First-principles data

DFT-r2SCAN gives HoMoO4Br (P-1) a shear modulus of 25.7 GPa, a Young's modulus of 66.1 GPa, a Poisson ratio of 0.29, a density of 5.48 g/cm³, a hydrostatic bulk modulus of 50.4 GPa and a universal anisotropy index of 2.0.
r²SCAN+rVV10 gives Zn₂SiTe₄ (#121) a shear modulus of 20.5 GPa, a Young's modulus of 51.6 GPa, a Poisson ratio of 0.26, a density of 5.33 g/cm³, a hydrostatic bulk modulus of 35.7 GPa and a universal anisotropy index of 1.3.
DFT-r2SCAN predicts that PdSi (palladium monosilicide) (#129) has a shear modulus of 60.4 GPa, a Young's modulus of 162 GPa, a Poisson ratio of 0.34, a density of 7.86 g/cm³, a hydrostatic bulk modulus of 161 GPa and a universal anisotropy index of 3.9. Experimentally, PdSi (MnP type, Pnma) has a density of 7.693 g/cm³ (X-ray density).
DFT-r2SCAN predicts that Hf₃Ni₂Si₃ (hafnium nickel silicide) (#63) has a shear modulus of 102 GPa, a Young's modulus of 257 GPa, a Poisson ratio of 0.26, a density of 10.2 g/cm³, a hydrostatic bulk modulus of 180 GPa and a universal anisotropy index of 0.32. As measured, it has a density of 9.97 g/cm³ (orthorhombic, X-ray density, X-ray diffraction).
DFT-r2SCAN predicts that Eu₂(CO₃)₃ (#5) has a shear modulus of 25.8 GPa, a Young's modulus of 66.9 GPa, a Poisson ratio of 0.29, a density of 4.02 g/cm³, a hydrostatic bulk modulus of 53.6 GPa and a universal anisotropy index of 1.8.
DFT-r2SCAN predicts that Ti₄AlC₂ (titanium aluminum carbide) (#63) has a shear modulus of 116 GPa, a Young's modulus of 283 GPa, a Poisson ratio of 0.22, a density of 4.36 g/cm³, a hydrostatic bulk modulus of 169 GPa and a universal anisotropy index of 0.33.
DFT-r2SCAN predicts that ScHfGa2 (Amm2) has a shear modulus of 66.0 GPa, a Young's modulus of 164 GPa, a Poisson ratio of 0.24, a density of 7.89 g/cm³, a hydrostatic bulk modulus of 107 GPa and a universal anisotropy index of 0.92.
DFT-r2SCAN gives Sr2MgRh4Ge3 (P-4m2) a shear modulus of 44.4 GPa, a Young's modulus of 117 GPa, a Poisson ratio of 0.32, a density of 7.27 g/cm³, a hydrostatic bulk modulus of 109 GPa and a universal anisotropy index of 0.27.
DFT-r2SCAN predicts that HfAuZn2 (Cmcm) has a shear modulus of 53.7 GPa, a Young's modulus of 142 GPa, a Poisson ratio of 0.33, a density of 12.6 g/cm³, a hydrostatic bulk modulus of 135 GPa and a universal anisotropy index of 0.84.
r²SCAN+rVV10 gives Sn2(SO4)F2·H2O (P21/c) a shear modulus of 15.7 GPa, a Young's modulus of 39.2 GPa, a Poisson ratio of 0.25, a density of 4.14 g/cm³, a hydrostatic bulk modulus of 24.7 GPa and a universal anisotropy index of 0.82.
DFT-r2SCAN predicts that La3Pd4 (R-3) has a shear modulus of 16.4 GPa, a Young's modulus of 45.9 GPa, a Poisson ratio of 0.40, a density of 8.50 g/cm³, a hydrostatic bulk modulus of 76.8 GPa and a universal anisotropy index of 0.48.
DFT-r2SCAN predicts that BaNbAsO₆ (#149) has a shear modulus of 41.9 GPa, a Young's modulus of 111 GPa, a Poisson ratio of 0.32, a density of 5.03 g/cm³, a hydrostatic bulk modulus of 95.4 GPa and a universal anisotropy index of 1.6.
DFT-r2SCAN predicts that CuMg₂(AsO₄)₂ (#2) has a shear modulus of 42.8 GPa, a Young's modulus of 109 GPa, a Poisson ratio of 0.27, a density of 4.17 g/cm³, a hydrostatic bulk modulus of 70.8 GPa and a universal anisotropy index of 1.4.
r²SCAN+rVV10 gives C32H36N2 (P-1) a shear modulus of 4.8 GPa, a Young's modulus of 12.7 GPa, a Poisson ratio of 0.32, a density of 1.27 g/cm³, a hydrostatic bulk modulus of 10.7 GPa and a universal anisotropy index of 3.2.
DFT-r2SCAN gives Mg₆CdZnO₈ (magnesium cadmium zinc oxide) (#123) a shear modulus of 105 GPa, a Young's modulus of 259 GPa, a Poisson ratio of 0.24, a density of 4.70 g/cm³, a hydrostatic bulk modulus of 166 GPa and a universal anisotropy index of 0.15.
DFT-r2SCAN predicts that Y₁₁In₆Ge₄ (yttrium indium germanide) (#139) has a shear modulus of 44.9 GPa, a Young's modulus of 111 GPa, a Poisson ratio of 0.23, a density of 6.02 g/cm³, a hydrostatic bulk modulus of 69.5 GPa and a universal anisotropy index of 0.04.
DFT-r2SCAN predicts that Ti₄CN (#14) has a shear modulus of 127 GPa, a Young's modulus of 316 GPa, a Poisson ratio of 0.24, a density of 4.74 g/cm³, a hydrostatic bulk modulus of 204 GPa and a universal anisotropy index of 0.26.
DFT-r2SCAN predicts that Sc2PdZn (Fm-3m) has a shear modulus of 42.2 GPa, a Young's modulus of 111 GPa, a Poisson ratio of 0.32, a density of 5.98 g/cm³, a hydrostatic bulk modulus of 101 GPa and a universal anisotropy index of 0.35.
DFT-r2SCAN gives the Mg-Ru-Ir-Sn compound Mg₃Ru₂IrSn₃ (#189) a shear modulus of 53.4 GPa, a Young's modulus of 140 GPa, a Poisson ratio of 0.31, a density of 8.69 g/cm³, a hydrostatic bulk modulus of 121 GPa and a universal anisotropy index of 0.14.
DFT-r2SCAN predicts that Sc5As2Se2 (Cmce) has a shear modulus of 42.7 GPa, a Young's modulus of 109 GPa, a Poisson ratio of 0.27, a density of 5.00 g/cm³, a hydrostatic bulk modulus of 79.9 GPa and a universal anisotropy index of 0.96.
DFT-r2SCAN gives Cu₂InAlSe₂S₂ (#5) a shear modulus of 29.0 GPa, a Young's modulus of 76.7 GPa, a Poisson ratio of 0.32, a density of 4.78 g/cm³, a hydrostatic bulk modulus of 72.7 GPa and a universal anisotropy index of 0.82.
DFT-r2SCAN predicts that CuSn(BO₃)₂ (#2) has a shear modulus of 72.3 GPa, a Young's modulus of 187 GPa, a Poisson ratio of 0.29, a density of 5.15 g/cm³, a hydrostatic bulk modulus of 133 GPa and a universal anisotropy index of 1.4.
DFT-r2SCAN predicts that HfPd5Si (P4/mmm) has a shear modulus of 70.5 GPa, a Young's modulus of 188 GPa, a Poisson ratio of 0.33, a density of 11.3 g/cm³, a hydrostatic bulk modulus of 189 GPa and a universal anisotropy index of 0.31.
DFT-r2SCAN gives Ba3Er2Cu2PtO10 (C2/m) a shear modulus of 57.6 GPa, a Young's modulus of 149 GPa, a Poisson ratio of 0.29, a density of 7.99 g/cm³, a hydrostatic bulk modulus of 118 GPa and a universal anisotropy index of 0.38.
DFT-r2SCAN gives Ti₃MoC₄ (titanium molybdenum carbide) (#166) a shear modulus of 209 GPa, a Young's modulus of 504 GPa, a Poisson ratio of 0.21, a density of 5.88 g/cm³, a hydrostatic bulk modulus of 286 GPa and a universal anisotropy index of 0.04.
DFT-r2SCAN gives Ti₄AuPN₂ (#187) a shear modulus of 98.2 GPa, a Young's modulus of 252 GPa, a Poisson ratio of 0.28, a density of 7.29 g/cm³, a hydrostatic bulk modulus of 195 GPa and a universal anisotropy index of 0.03.
DFT-r2SCAN predicts that the Ni-Au-Sn compound NiAuSn₄ (#123) has a shear modulus of 14.9 GPa, a Young's modulus of 42.3 GPa, a Poisson ratio of 0.41, a density of 8.88 g/cm³, a hydrostatic bulk modulus of 81.4 GPa and a universal anisotropy index of 2.5.
r²SCAN+U predicts that CrSn2V3(PO4)6 (P1) has a shear modulus of 45.8 GPa, a Young's modulus of 107 GPa, a Poisson ratio of 0.17, a density of 3.68 g/cm³, a hydrostatic bulk modulus of 52.8 GPa and a universal anisotropy index of 0.49.
DFT-r2SCAN gives Zr2Co2In (P4/mbm) a shear modulus of 61.1 GPa, a Young's modulus of 157 GPa, a Poisson ratio of 0.29, a density of 7.91 g/cm³, a hydrostatic bulk modulus of 122 GPa and a universal anisotropy index of 0.32.
DFT-r2SCAN predicts that La₂Hf₂O₅S₂ (#139) has a shear modulus of 57.1 GPa, a Young's modulus of 150 GPa, a Poisson ratio of 0.31, a density of 6.62 g/cm³, a hydrostatic bulk modulus of 130 GPa and a universal anisotropy index of 0.69.
r²SCAN+rVV10 predicts that Y3Sb2Se (Immm) has a shear modulus of 44.5 GPa, a Young's modulus of 110 GPa, a Poisson ratio of 0.24, a density of 5.91 g/cm³, a hydrostatic bulk modulus of 71.0 GPa and a universal anisotropy index of 1.1.
DFT-r2SCAN gives LaNiC2 (Cc) a shear modulus of 73.6 GPa, a Young's modulus of 188 GPa, a Poisson ratio of 0.28, a density of 6.69 g/cm³, a hydrostatic bulk modulus of 141 GPa and a universal anisotropy index of 0.15.